{"compound": "Be3B2O6", "space_group": "C2, monoclinic", "method": "r²SCAN", "net magnetization [μ_B/atom]": 0.0}